DFT results

When bcc Na (external pressure of 4 GPa) is calculated with PBE, the calculated energy band gap is 0.00 eV. Measurements on Na (bcc, Im-3m) at ambient pressure find a band gap of 0 eV (a metal, no gap).